Relaxed structures from a DFT study of interstitial Cu at the threading screw (c-type) dislocation in GaN (P63mc)

They can include metastable forms and reference structures, such as a clean host or a free molecule. Learned potentials proposed many of the starting structures, and made any amorphous part.

The defect in the dipole's cell (CuGa336N336, charge -3), relaxed in r2SCAN:
673
Lattice="17.5781 -19.2567 2.5678 20.6375 19.2567 -2.5087 0 0 10.3674" pbc="T T T"
N 16.977 10.514 -1.351
N 15.397 13.269 -1.427
N 23.314 10.575 -1.286
N 24.898 13.346 -1.275
N 20.151 10.539 -1.243
N 18.573 13.284 -1.211
N 21.732 13.323 -1.159
N 20.136 16.076 -0.963
N 23.301 16.099 -0.986
Ga 13.752 8.692 -0.927
Ga 26.509 8.761 -0.845
Ga 15.352 11.438 -0.822
Ga 15.346 5.944 -0.658
Ga 16.946 8.692 -0.688
Ga 24.92 11.493 -0.709
Ga 24.913 6.005 -0.64
Ga 20.14 8.708 -0.591
Ga 23.324 8.737 -0.644
Ga 18.545 11.443 -0.628
Ga 21.731 11.473 -0.59
Ga 16.954 14.183 -0.612
Ga 18.546 5.956 -0.503
Ga 21.737 5.972 -0.497
Ga 20.13 14.21 -0.47
Ga 23.32 14.23 -0.501
Ga 16.956 3.21 -0.321
Ga 20.15 3.219 -0.271
Ga 23.336 3.235 -0.338
Ga 18.521 16.95 -0.271
N 4.253 3.24 -0.241
Ga 21.704 16.968 -0.229
Ga 12.197 0.466 0.031
Ga 15.385 0.469 0.002
Ga 18.569 0.47 0.011
Ga 21.744 0.479 0.014
N 7.495 3.226 0.067
N 32.87 3.262 0.1
N 9.263 0.393 0.245
Ga 2.632 2.289 0.241
Ga 17.009 -2.281 0.333
Ga 23.383 -2.266 0.36
Ga 5.826 2.286 0.364
Ga 34.479 2.265 0.399
Ga 13.827 -2.277 0.497
Ga 26.559 -2.238 0.537
N 9.049 5.937 0.504
Ga 31.288 2.211 0.649
N 31.247 5.984 0.551
N 29.62 3.225 0.734
N 10.616 8.679 0.686
Ga 24.979 -5.019 0.756
N 8.95 -3.132 0.797
N 10.737 3.207 0.814
N 29.663 8.747 0.787
N 7.432 -5.904 0.945
Ga 12.247 -5.012 0.932
Ga 9.048 2.384 0.881
Ga 7.389 5.027 0.88
Ga 32.886 5.026 0.922
Ga 10.637 -2.236 0.956
N 12.22 5.931 0.971
N 28.075 5.98 1.008
N 13.794 8.673 1.028
Ga 28.136 -5.036 1.136
N 31.42 -3.208 1.067
Ga 8.982 7.768 1.147
N 26.486 8.746 1.109
N 15.399 11.403 1.129
Ga 10.653 -7.753 1.177
N 24.902 11.506 1.245
N 5.818 -3.153 1.331
N 15.372 5.906 1.299
N 24.905 5.961 1.314
N 16.969 8.664 1.266
N 23.316 8.724 1.309
N 18.572 11.426 1.324
N 17.019 14.146 1.338
Ga 29.742 -7.796 1.418
Ga 9.065 -4.972 1.388
N 34.576 -3.222 1.447
Ga 29.711 -2.303 1.375
N 13.799 3.13 1.443
N 26.508 3.172 1.372
Ga 10.581 5.018 1.394
Ga 29.725 5.006 1.405
N 20.147 8.689 1.362
N 21.732 11.477 1.364
Ga 7.477 -7.753 1.531
N 18.554 5.921 1.451
N 21.734 5.94 1.457
Ga 12.163 7.776 1.53
N 20.153 14.228 1.483
N 23.317 14.257 1.452
Ga 31.338 -5.049 1.636
N 28.228 0.326 1.57
N 16.971 3.159 1.636
N 23.338 3.178 1.622
Ga 28.118 7.809 1.601
Ga 13.759 10.52 1.626
N 7.166 -0.365 1.678
N 20.154 3.173 1.684
Ga 26.524 10.574 1.748
N 18.573 16.987 1.685
N 21.73 17.006 1.724
Ga 5.876 -5.02 1.804
N 4.172 -0.385 1.815
N 32.993 -0.45 1.769
Ga 28.179 2.269 1.848
Ga 15.35 7.771 1.834
Ga 15.381 13.234 1.799
Ga 7.399 -2.246 1.906
N 1.041 -0.407 1.852
N 29.488 -0.39 1.923
N 36.108 -0.421 1.891
N 24.963 0.402 1.914
Ga 13.752 5.022 1.87
Ga 26.541 5.042 1.861
Ga 24.936 7.809 1.881
Ga 16.959 10.509 1.879
Ga 23.338 10.559 1.944
N 12.251 0.289 1.987
N 15.411 0.394 1.957
N 18.583 0.416 1.965
N 21.766 0.42 1.968
Ga 18.552 7.778 1.999
Ga 21.748 7.793 2.016
Ga 20.153 10.528 1.99
Ga 18.569 13.248 2.025
Ga 24.931 13.324 1.953
Ga 32.956 -2.34 2.063
Ga 12.229 2.218 2.062
Ga 16.954 5.035 2.101
Ga 23.351 5.048 2.103
Ga 21.74 13.301 2.071
Ga 4.249 -2.274 2.198
N 2.622 2.355 2.197
Ga 20.155 5.042 2.171
Ga 23.325 16.062 2.242
N 15.423 -16.01 2.319
N 18.623 -16.015 2.26
N 17.014 -2.336 2.287
N 20.201 -2.33 2.259
N 23.399 -2.337 2.319
Ga 8.807 0.347 2.322
Ga 15.384 2.287 2.324
Ga 24.969 2.297 2.286
N 5.805 2.382 2.313
Ga 20.138 16.043 2.267
N 13.838 -2.357 2.449
Ga 18.571 2.297 2.402
Ga 21.767 2.302 2.399
N 34.456 2.351 2.36
N 17.009 -13.279 2.526
N 20.214 -13.284 2.523
N 18.611 -5.07 2.492
N 21.802 -5.072 2.527
N 26.624 -2.404 2.512
Ga 31.372 0.361 2.494
N 18.61 -10.545 2.623
N 17.013 -7.805 2.649
N 20.209 -7.81 2.623
N 15.42 -5.074 2.602
Ga 34.5 0.438 2.632
Ga 2.602 0.465 2.595
Ga 5.717 0.477 2.597
N 13.81 -13.262 2.705
N 23.422 -13.299 2.698
N 21.811 -10.554 2.69
N 15.412 -10.535 2.716
N 23.404 -7.818 2.749
N 24.993 -5.08 2.712
Ga 17.008 -0.452 2.707
Ga 26.574 -0.47 2.669
Ga 20.187 -0.447 2.702
Ga 23.382 -0.44 2.714
Ga 37.66 0.454 2.658
N 31.264 2.257 2.701
Ga 17.019 -16.971 2.807
N 13.817 -7.803 2.824
Ga 13.847 -0.456 2.765
N 8.963 2.272 2.838
N 7.418 5.055 2.833
N 25.007 -10.576 2.913
N 12.236 -5.081 2.884
N 10.683 -2.416 2.916
N 32.84 5.065 2.873
N 12.207 -10.519 2.956
N 26.583 -7.853 3.014
Ga 18.618 -3.199 2.984
Ga 21.804 -3.193 3.006
Ga 4.197 3.211 2.986
Ga 18.605 -14.221 3.076
N 10.614 -7.756 3.134
N 28.164 -5.182 3.088
Ga 15.446 -3.206 3.081
Ga 10.719 -0.531 3.12
N 9.026 7.753 3.105
Ga 15.42 -14.226 3.157
Ga 21.788 -14.224 3.157
Ga 17.03 -5.956 3.219
Ga 20.207 -5.953 3.185
Ga 24.995 -3.18 3.159
Ga 17.015 -11.469 3.261
Ga 20.198 -11.468 3.252
Ga 18.613 -8.712 3.271
Ga 21.792 -8.713 3.326
Ga 23.384 -5.953 3.298
N 9.015 -4.981 3.348
N 29.836 -2.705 3.3
Ga 7.373 3.177 3.281
Ga 32.82 3.154 3.288
Ga 13.832 -11.459 3.43
Ga 23.376 -11.478 3.407
Ga 15.433 -8.712 3.369
N 29.786 -7.84 3.374
Ga 13.856 -5.967 3.408
Ga 12.305 -3.234 3.384
N 10.625 4.964 3.355
N 29.648 4.986 3.368
Ga 24.961 -8.736 3.531
N 7.438 -7.741 3.487
N 12.203 7.737 3.488
Ga 12.241 -8.697 3.607
Ga 26.527 -6.005 3.58
N 31.424 -5.141 3.58
Ga 28.122 -3.355 3.636
N 28.074 7.804 3.552
N 13.796 10.5 3.583
Ga 10.653 -11.466 3.738
Ga 8.976 5.919 3.73
N 26.492 10.577 3.701
Ga 28.148 -8.731 3.85
Ga 10.658 -5.926 3.755
N 5.851 -4.971 3.761
Ga 29.52 -0.92 3.83
N 27.969 2.214 3.809
N 13.795 4.978 3.827
N 26.467 5.041 3.811
Ga 31.277 5.932 3.778
N 15.381 7.747 3.79
N 24.9 7.809 3.832
N 16.986 10.502 3.832
N 15.422 13.237 3.752
Ga 9.066 -8.688 3.941
N 7.434 -2.165 3.864
Ga 10.571 8.688 3.915
N 20.155 10.535 3.943
N 23.321 10.565 3.896
N 24.903 13.336 3.907
Ga 29.753 -5.994 3.99
Ga 9.082 -3.159 4.001
N 33.089 -2.442 3.989
N 12.239 2.176 4.006
Ga 10.561 3.134 4.006
N 18.563 7.763 3.951
N 21.734 7.786 3.968
Ga 29.703 8.725 4.013
N 18.576 13.282 3.978
N 21.736 13.32 4.024
Ga 29.647 3.12 4.063
N 16.968 5.004 4.055
N 20.144 5.02 4.123
N 23.312 5.031 4.055
Ga 7.48 -5.923 4.172
N 4.264 -2.227 4.153
N 31.332 -0.365 4.232
N 24.88 2.256 4.236
Ga 12.153 5.925 4.199
Ga 28.117 5.955 4.219
N 20.141 16.076 4.221
N 23.305 16.096 4.197
Ga 31.392 -3.305 4.297
N 15.38 2.245 4.277
Ga 13.752 8.685 4.257
Ga 26.525 8.732 4.333
N 18.556 2.261 4.356
N 21.725 2.268 4.35
Ga 15.362 11.42 4.362
N 2.655 0.507 4.546
N 5.854 0.539 4.528
Ga 15.347 5.941 4.526
Ga 24.931 5.982 4.54
Ga 16.95 8.685 4.496
Ga 23.334 8.727 4.537
Ga 24.927 11.482 4.472
Ga 5.898 -3.171 4.556
N 26.324 -0.599 4.593
N 34.516 0.506 4.57
N 37.69 0.501 4.609
Ga 26.522 3.233 4.612
Ga 20.144 8.705 4.593
Ga 18.547 11.441 4.558
Ga 21.736 11.469 4.593
Ga 16.951 14.183 4.582
Ga 34.582 -3.318 4.711
N 13.773 -0.506 4.72
N 16.969 -0.492 4.661
N 20.142 -0.489 4.653
N 23.288 -0.496 4.659
Ga 13.743 3.197 4.665
Ga 18.549 5.953 4.68
Ga 21.744 5.966 4.687
Ga 20.133 14.211 4.712
Ga 23.323 14.226 4.682
N 17.011 -16.91 4.765
N 18.592 -3.229 4.938
Ga 7.506 -0.401 4.916
Ga 27.928 0.446 4.937
N 4.248 3.24 4.943
Ga 16.956 3.209 4.862
Ga 20.151 3.217 4.913
Ga 23.342 3.223 4.852
Ga 18.522 16.964 4.902
N 18.603 -14.171 5.03
N 15.39 -3.229 5.037
N 21.791 -3.234 4.961
Ga 33.026 -0.674 4.957
Ga 4.258 -0.445 5.048
Ga 21.707 16.969 4.954
N 15.405 -14.176 5.113
N 21.798 -14.168 5.111
N 20.204 -5.97 5.139
N 24.997 -3.255 5.119
Ga 1.056 -0.456 5.081
Ga 36.084 -0.46 5.124
N 10.464 -0.401 5.099
N 17.004 -11.439 5.215
N 20.204 -11.44 5.205
N 18.606 -8.704 5.224
N 17.002 -5.964 5.173
Ga 12.196 0.464 5.215
Ga 15.383 0.468 5.184
Ga 18.566 0.468 5.193
Ga 21.736 0.473 5.194
Ga 24.894 0.475 5.174
N 15.404 -8.698 5.322
N 21.806 -8.714 5.28
N 23.405 -5.984 5.255
N 12.168 -3.198 5.347
N 7.493 3.227 5.251
N 32.784 3.331 5.274
N 23.403 -11.459 5.361
N 13.802 -11.436 5.383
N 13.796 -5.955 5.364
N 9.263 0.392 5.428
Ga 2.624 2.29 5.423
Ga 18.593 -16.051 5.49
N 25.003 -8.74 5.487
N 26.601 -5.998 5.538
Ga 17.008 -2.282 5.516
Ga 20.195 -2.281 5.487
Ga 23.385 -2.27 5.544
Ga 5.823 2.287 5.547
Ga 15.4 -16.067 5.556
N 12.2 -8.691 5.563
N 28.246 -3.241 5.603
Ga 34.388 2.283 5.591
N 10.606 -11.457 5.696
N 10.593 -5.922 5.714
Ga 18.611 -5.034 5.722
Ga 13.826 -2.279 5.681
Ga 26.579 -2.27 5.748
Ga 30.552 0.559 5.668
N 9.049 5.941 5.689
N 31.213 6.03 5.738
Ga 17.003 -13.304 5.755
Ga 20.187 -13.298 5.752
N 28.193 -8.753 5.808
Ga 15.427 -5.034 5.832
Ga 21.797 -5.033 5.756
Ga 13.819 -13.309 5.923
Ga 23.371 -13.308 5.925
Ga 15.42 -10.546 5.943
Ga 18.603 -10.546 5.853
Ga 21.788 -10.548 5.92
N 9.023 -8.684 5.896
Ga 17.018 -7.789 5.879
Ga 20.202 -7.789 5.853
N 29.796 -6 5.949
Ga 24.976 -5.032 5.943
N 10.617 8.689 5.871
Ga 23.386 -7.794 5.979
N 8.951 -3.137 5.98
N 10.735 3.209 5.997
N 29.369 3.464 5.994
N 29.651 8.779 5.969
Ga 24.973 -10.565 6.143
Ga 13.833 -7.786 6.054
N 7.434 -5.913 6.128
Ga 12.246 -5.016 6.116
Ga 10.636 -2.238 6.139
Ga 9.046 2.385 6.064
Ga 7.389 5.029 6.063
Ga 32.881 5.098 6.106
Ga 12.234 -10.543 6.181
Ga 26.563 -7.803 6.248
N 31.465 -3.294 6.238
Ga 31.147 2.678 6.237
N 12.219 5.935 6.155
N 27.981 6.104 6.165
N 13.791 8.682 6.212
Ga 28.153 -5.034 6.329
Ga 8.984 7.774 6.331
N 26.451 8.796 6.286
N 15.397 11.416 6.316
Ga 10.652 -7.762 6.359
N 16.965 8.672 6.45
N 24.887 11.525 6.426
N 5.821 -3.157 6.514
N 15.368 5.911 6.482
N 24.85 6.023 6.49
N 20.134 8.703 6.545
N 23.292 8.75 6.489
N 18.558 11.45 6.51
N 21.721 11.489 6.546
N 16.987 14.204 6.534
Ga 29.741 -7.811 6.605
Ga 9.065 -4.977 6.571
N 13.795 3.133 6.626
N 26.369 3.325 6.551
Ga 10.58 5.021 6.577
Ga 29.617 5.2 6.627
N 18.546 5.927 6.634
N 21.713 5.956 6.64
N 23.309 14.264 6.636
Ga 7.479 -7.762 6.713
N 34.567 -3.222 6.664
Ga 29.856 -2.356 6.703
N 27.644 0.646 6.743
Ga 12.162 7.782 6.714
N 20.144 14.236 6.666
Ga 31.367 -5.099 6.809
N 16.963 3.162 6.819
N 23.29 3.201 6.804
Ga 28.082 7.89 6.788
Ga 13.756 10.531 6.809
N 7.168 -0.368 6.86
N 33.104 -0.436 6.876
N 20.135 3.18 6.867
Ga 26.509 10.606 6.933
N 18.566 16.997 6.857
N 21.723 17.007 6.909
Ga 5.878 -5.025 6.987
N 30.201 -0.584 7.016
N 1.054 -0.406 7.034
N 4.177 -0.387 6.998
Ga 26.483 5.141 7.049
Ga 15.347 7.777 7.018
Ga 15.373 13.247 6.99
Ga 7.4 -2.249 7.089
N 36.141 -0.403 7.074
N 15.403 0.395 7.14
N 18.563 0.418 7.148
N 21.711 0.426 7.148
N 24.818 0.42 7.119
Ga 27.998 2.399 7.082
Ga 13.75 5.025 7.053
Ga 24.91 7.851 7.064
Ga 16.954 10.517 7.064
Ga 23.326 10.577 7.128
Ga 24.923 13.337 7.137
N 12.248 0.291 7.17
Ga 12.226 2.22 7.245
Ga 18.546 7.784 7.183
Ga 21.735 7.807 7.198
Ga 20.141 10.543 7.172
Ga 18.547 13.281 7.205
Ga 32.923 -2.273 7.257
Ga 16.949 5.038 7.284
Ga 23.329 5.066 7.282
Ga 21.73 13.309 7.254
N 18.608 -16.018 7.445
Ga 4.251 -2.275 7.381
N 20.192 -2.331 7.444
Ga 24.925 2.319 7.447
N 2.625 2.356 7.38
Ga 20.144 5.048 7.353
Ga 20.125 16.046 7.447
Ga 23.32 16.065 7.425
N 15.379 -16.022 7.514
N 17.01 -2.335 7.471
N 23.38 -2.337 7.503
Ga 8.807 0.347 7.504
Ga 15.378 2.288 7.507
N 5.806 2.381 7.497
N 34.453 2.389 7.547
N 13.836 -2.355 7.632
Ga 18.56 2.298 7.585
Ga 21.743 2.306 7.579
N 17.002 -13.283 7.709
N 20.211 -13.285 7.707
N 18.61 -5.071 7.676
N 21.801 -5.076 7.71
N 26.609 -2.335 7.715
N 18.609 -10.547 7.806
N 17.014 -7.804 7.831
N 20.209 -7.811 7.807
N 15.42 -5.072 7.785
Ga 26.507 -0.378 7.836
Ga 2.61 0.465 7.779
Ga 5.72 0.476 7.78
Ga 34.512 0.451 7.819
Ga 37.68 0.46 7.844
N 23.422 -13.296 7.882
N 13.808 -13.24 7.878
N 21.812 -10.552 7.874
N 15.414 -10.53 7.896
N 23.407 -7.813 7.934
N 24.997 -5.067 7.897
Ga 13.842 -0.455 7.948
Ga 16.996 -0.452 7.891
Ga 20.158 -0.448 7.887
Ga 23.308 -0.44 7.901
Cu 31.814 0.792 7.871
Ga 16.995 -16.97 7.991
N 13.818 -7.799 8.007
N 8.964 2.272 8.021
N 7.42 5.056 8.016
N 25.011 -10.566 8.098
N 12.206 -10.505 8.137
N 12.236 -5.077 8.067
N 10.682 -2.413 8.099
N 31.176 2.696 8.124
N 32.876 5.165 8.057
N 26.595 -7.823 8.202
Ga 18.613 -3.202 8.167
Ga 21.794 -3.199 8.188
Ga 4.199 3.212 8.169
Ga 15.406 -14.224 8.337
Ga 18.6 -14.222 8.258
Ga 21.787 -14.222 8.341
N 10.614 -7.746 8.316
N 28.187 -5.087 8.284
Ga 15.444 -3.205 8.264
Ga 24.993 -3.164 8.326
Ga 10.718 -0.528 8.303
N 9.028 7.756 8.289
Ga 17.013 -11.47 8.444
Ga 20.198 -11.468 8.436
Ga 17.029 -5.956 8.402
Ga 20.207 -5.955 8.369
Ga 18.613 -8.713 8.454
Ga 21.795 -8.711 8.509
Ga 23.389 -5.947 8.482
N 9.014 -4.975 8.531
Ga 7.374 3.178 8.464
Ga 32.901 3.274 8.528
N 10.626 4.965 8.539
Ga 23.38 -11.473 8.591
Ga 13.835 -11.441 8.612
Ga 15.435 -8.707 8.551
N 29.785 -7.817 8.562
Ga 13.856 -5.963 8.591
Ga 12.305 -3.231 8.567
N 29.597 5.172 8.57
Ga 24.971 -8.721 8.713
N 7.431 -7.726 8.67
N 29.888 -2.522 8.669
N 12.204 7.74 8.671
N 28.05 7.866 8.743
Ga 12.242 -8.685 8.79
Ga 26.553 -5.961 8.756
N 31.43 -5.117 8.763
Ga 28.167 -3.221 8.823
N 13.794 10.509 8.765
Ga 10.647 -11.424 8.924
Ga 10.658 -5.917 8.938
N 5.846 -4.965 8.945
Ga 29.91 -0.509 8.892
Ga 8.977 5.921 8.913
N 26.482 10.601 8.887
Ga 28.151 -8.718 9.035
N 7.433 -2.162 9.048
N 27.969 2.35 9.032
N 13.795 4.98 9.01
N 26.45 5.1 9.009
Ga 31.293 5.981 8.959
N 15.379 7.751 8.973
N 24.888 7.833 9.02
Ga 9.063 -8.664 9.126
Ga 29.631 3.3 9.146
N 18.558 7.768 9.135
Ga 10.573 8.693 9.098
Ga 29.751 -5.96 9.169
Ga 9.082 -3.154 9.185
N 32.998 -2.261 9.21
N 12.24 2.177 9.189
Ga 10.563 3.136 9.191
N 16.967 5.006 9.238
N 23.303 5.045 9.239
N 21.728 7.793 9.151
Ga 29.702 8.746 9.198
N 4.26 -2.225 9.337
N 20.14 5.023 9.307
Ga 7.478 -5.912 9.357
N 24.875 2.29 9.41
Ga 12.154 5.927 9.382
Ga 28.087 6.031 9.423
Ga 31.395 -3.296 9.501
N 15.381 2.246 9.461
N 18.556 2.262 9.54
N 21.725 2.272 9.535
Ga 5.896 -3.167 9.74
N 2.659 0.507 9.731
N 5.856 0.538 9.712
N 16.972 -0.49 9.846
N 20.149 -0.485 9.841
N 26.422 -0.484 9.819
N 34.555 0.506 9.782
N 37.704 0.503 9.797
Ga 13.743 3.199 9.849
Ga 26.503 3.275 9.782
N 17.019 -16.903 9.948
Ga 34.524 -3.225 9.864
N 13.774 -0.504 9.904
N 23.305 -0.487 9.855
Ga 28.104 0.479 9.931
N 31.341 0.512 9.931
N 18.593 -3.226 10.122
N 21.792 -3.231 10.145
Ga 7.507 -0.401 10.101
N 18.609 -14.167 10.213
N 15.391 -3.225 10.22
Ga 32.906 -0.463 10.171
Ga 4.26 -0.445 10.233
N 15.415 -14.155 10.293
N 21.801 -14.167 10.294
N 20.206 -5.967 10.323
N 24.997 -3.233 10.289
Ga 1.063 -0.457 10.265
Ga 36.1 -0.472 10.3
N 10.465 -0.4 10.284
Ga 24.91 0.506 10.317
N 17.01 -11.43 10.398
N 20.208 -11.438 10.389
N 18.609 -8.7 10.407
N 17.005 -5.959 10.356
N 23.409 -5.975 10.439
N 23.406 -11.458 10.544
N 15.41 -8.684 10.505
N 21.809 -8.71 10.463
N 13.798 -5.948 10.547
N 12.168 -3.195 10.53
N 13.818 -11.399 10.565
Ga 15.418 -16.048 10.728
Ga 18.6 -16.046 10.672
N 12.203 -8.673 10.746
N 25.005 -8.736 10.668
N 26.599 -5.991 10.713
Ga 20.196 -2.279 10.671
N 28.207 -3.232 10.782
Ga 17.014 -13.295 10.938
Ga 20.192 -13.295 10.936
N 10.611 -11.413 10.88
N 10.593 -5.914 10.897
Ga 18.613 -5.031 10.906
Ga 21.798 -5.03 10.94
Ga 18.608 -10.541 11.037
N 28.195 -8.745 10.992
Ga 20.205 -7.786 11.037
Ga 15.429 -5.03 11.016
Ga 13.853 -13.26 11.117
Ga 23.373 -13.307 11.109
Ga 15.433 -10.526 11.13
Ga 21.791 -10.545 11.104
N 9.021 -8.665 11.081
Ga 17.024 -7.781 11.063
N 29.794 -5.977 11.129
Ga 13.837 -7.777 11.238
Ga 23.389 -7.79 11.162
Ga 24.974 -10.563 11.326
Ga 12.243 -10.522 11.367
Ga 26.561 -7.8 11.428
